HSE06 (relaxed in HSE06) predicts that O_i in a-InGaZnO4 (quench rate 3 K/ps) (peroxide site, bond lengths at q = 0: O(1)–Ga 1.98 Å, O(1)–In 2.13 Å, O(2)–Zn 2.01 Å, O(2)–In 2.23 Å) (remark: a learned potential made the glass; not checked against measurements, and a related check on crystals missed; the RPA puts such levels lower in energy; one site in one model) has a transition level below conduction band (0/-2) of 1.00 eV.